ScP3N6 (P-1), no spin by r2SCAN+rVV10 => crystal density 3.44 g/cm^3, E_coh 5.29 eV/atom
In₂Sn₃Si₂ (I4/mmm) by DFT-r2SCAN => crystal density 6.07 g/cm^3, decomposition energy ΔE_d (compound minus competing phases) 266 meV per atom, E_coh 3.15 eV/atom, D(E_F) 0.44 per eV per atom
Pt4Au5P (Cmmm) by DFT-r2SCAN => crystal density 18.19 g/cm^3, decomposition energy ΔE_d (compound minus competing phases) 18 meV per atom, E_coh 4.46 eV/atom, D(E_F) 0.30 per eV per atom
AgAu₄Zn₂Al (P4/mmm) by r2SCAN+rVV10 => crystal density 13.70 g/cm^3, decomposition energy ΔE_d (compound minus competing phases) 24 meV per atom, E_coh 3.40 eV/atom, D(E_F) 0.25 per eV per atom
Mg2Ga2O3 (Cm) by DFT-r2SCAN => crystal density 4.23 g/cm^3, decomposition energy ΔE_d (compound minus competing phases) 267 meV per atom, E_coh 4.46 eV/atom, D(E_F) 0.05 per eV per atom
NaBe₄N₃ (Cmcm) by DFT-r2SCAN => crystal density 2.66 g/cm^3, decomposition energy ΔE_d (compound minus competing phases) -31 meV per atom, E_coh 4.90 eV/atom
Cu₃TcO₄ (P4̄3m) by r2SCAN+U => crystal density 5.95 g/cm^3
barium chloride (BaCl₂) (R3̄m) by r2SCAN+rVV10 => crystal density 2.79 g/cm^3, decomposition energy ΔE_d (compound minus competing phases) 204 meV per atom, E_coh 4.44 eV/atom; vs experiment: BaCl2 (Pnma): cohesive energy = 4.42 eV per atom (heats of formation); BaCl2 (α, rhombic, Pnma): density = 3.92 g/cm³ (293 K)
AsTeF (P2₁) by r2SCAN+rVV10 => crystal density 5.07 g/cm^3, decomposition energy ΔE_d (compound minus competing phases) 31 meV per atom, E_coh 3.14 eV/atom
In₄Si (P3̄m1) by DFT-r2SCAN => crystal density 6.25 g/cm^3, E_coh 2.85 eV/atom, D(E_F) 0.32 per eV per atom
NbFe₆Ga₃Al₂ (P2/m) by DFT-r2SCAN => crystal density 7.27 g/cm^3, decomposition energy ΔE_d (compound minus competing phases) 138 meV per atom, E_coh 4.28 eV/atom, D(E_F) 0.44 per eV per atom
CaCuSnS₂ (P4/nmm) by DFT-r2SCAN => crystal density 4.34 g/cm^3, decomposition energy ΔE_d (compound minus competing phases) 365 meV per atom, E_coh 3.84 eV/atom, D(E_F) 0.44 per eV per atom
BaCo4Pt2 (P-3) by DFT-r2SCAN => crystal density 10.46 g/cm^3, decomposition energy ΔE_d (compound minus competing phases) 57 meV per atom, E_coh 4.93 eV/atom, D(E_F) 0.41 per eV per atom
Sc₂Sn₃N₄ (P3m1), ISPIN = 1 by r2SCAN+rVV10 => crystal density 5.42 g/cm^3, E_coh 5.19 eV/atom, D(E_F) 0.16 per eV per atom
ZrNi₃ (Pmmn) by DFT-r2SCAN => crystal density 8.57 g/cm^3, E_coh 5.31 eV/atom, D(E_F) 0.428 per eV per atom; vs experiment: ZrNi3 (P63/mmc): density = 8.3 g/cm³
MgBe₇S₈ (C2) by DFT-r2SCAN => crystal density 2.33 g/cm^3, decomposition energy ΔE_d (compound minus competing phases) 39 meV per atom, E_coh 4.49 eV/atom
CuSnP (P3̄m1) by r2SCAN+rVV10 => crystal density 6.49 g/cm^3, decomposition energy ΔE_d (compound minus competing phases) 71 meV per atom, E_coh 3.74 eV/atom, D(E_F) 0.34 per eV per atom
FeSc2TaS6 (C2/m) by r2SCAN+rVV10 => crystal density 4.14 g/cm^3, decomposition energy ΔE_d (compound minus competing phases) 54 meV per atom, E_coh 5.55 eV/atom
BiGaTiS₅ (P2₁/c) by r2SCAN+rVV10 => crystal density 4.63 g/cm^3, decomposition energy ΔE_d (compound minus competing phases) 92 meV per atom, E_coh 4.11 eV/atom
Ag₂HgGeTe₄ (I4̄2m) by r2SCAN+rVV10 => crystal density 6.55 g/cm^3, decomposition energy ΔE_d (compound minus competing phases) 12 meV per atom, E_coh 2.73 eV/atom, D(E_F) 0.02 per eV per atom
Na3FeAs2 (Ibam) by DFT-r2SCAN => crystal density 3.31 g/cm^3, decomposition energy ΔE_d (compound minus competing phases) 3 meV per atom, E_coh 2.75 eV/atom
LaBiHfO₅ (P2₁/c), ISPIN = 1 by r2SCAN+rVV10 => crystal density 8.21 g/cm^3, E_coh 6.52 eV/atom
Na₃Cd₄VS₈ (P4̄) by r2SCAN+rVV10 => crystal density 3.41 g/cm^3, decomposition energy ΔE_d (compound minus competing phases) 94 meV per atom, E_coh 3.31 eV/atom
Ca₂Nb₃W₃O₁₈ (P3̄m1) by DFT-r2SCAN => crystal density 5.71 g/cm^3, decomposition energy ΔE_d (compound minus competing phases) 191 meV per atom, E_coh 6.40 eV/atom, D(E_F) 0.24 per eV per atom
CrTiMoO₆ (Cmmm) by r2SCAN+U => crystal density 5.11 g/cm^3, decomposition energy ΔE_d (compound minus competing phases) 11 meV per atom
LaCr₃As₃ (P2₁/m) by r2SCAN+rVV10 => crystal density 6.49 g/cm^3, decomposition energy ΔE_d (compound minus competing phases) 100 meV per atom, E_coh 4.18 eV/atom, D(E_F) 0.37 per eV per atom
Fe₅Co₃Ni₂ (P4/mmm) by DFT-r2SCAN => crystal density 8.32 g/cm^3, decomposition energy ΔE_d (compound minus competing phases) 63 meV per atom, E_coh 4.80 eV/atom, D(E_F) 0.86 per eV per atom
Co₂Ru₅ (Cmcm) by DFT-r2SCAN => crystal density 11.51 g/cm^3, decomposition energy ΔE_d (compound minus competing phases) 31 meV per atom, E_coh 5.82 eV/atom, D(E_F) 0.86 per eV per atom
LaMoN₃ (I23), ISPIN = 1 by DFT-r2SCAN => crystal density 7.06 g/cm^3, E_coh 5.83 eV/atom
K₂Na₃SiP₃ (P2₁/c) by LAK => crystal density 2.14 g/cm^3, decomposition energy ΔE_d (compound minus competing phases) 42 meV per atom
V₃Tc₃MnRu (R3m) by r2SCAN+rVV10 => crystal density 9.30 g/cm^3, decomposition energy ΔE_d (compound minus competing phases) 18 meV per atom, E_coh 5.96 eV/atom, D(E_F) 0.58 per eV per atom
GeSb₂Se₅ (C2/m) by r2SCAN+rVV10 => crystal density 5.17 g/cm^3, decomposition energy ΔE_d (compound minus competing phases) 20 meV per atom, E_coh 3.17 eV/atom